Computed values

When a surface O atom (bonded to Si, and to Si of the adsorbate; 0.4 Å below the adsorbate-free surface's top heavy atom) beside the adsorbed product of the step O-SiMe2(NMe2)* + H2O → O-SiMe2(OH)* + HNMe2 (earlier: SiMe2(NMe2)2 binds at O-H and loses NMe2 as HNMe2) on amorphous SiO2 with 4.1 OH per nm² (coverage 0.69 per nm²) is calculated with HSE06 ΔSCF on r²SCAN+rVV10 geometries (remark: its lab check passed, but had no case like this; one small patch, and a learned potential made the glass; the surface is metastable, as it has a lower form; the product may have lower forms), the core-level O 1s binding energy (from the vacuum level of the adsorbate-free surface, calibrated to one measured line) is 537.76 eV and the core-level O 1s binding-energy shift (relative to the substrate's own line) is -0.41 eV. When a Zn–Zn defect pair (Zn_Ga–Zn_Ga) in ZnGaInO4 (P2/m) (Ga and Zn ordered in rows, charge +1, spin 3/2, about Cs symmetry, nucleus: In with 6 O at 2.16 to 2.23 Å, 3.14 Å from the atom with the most spin) is calculated with r²SCAN on HSE06 geometries, the quadrupole coupling eQVzz/h of ¹¹⁵In is 180 MHz and the net spin on the atom (in its Voronoi cell) is -0.003 electrons.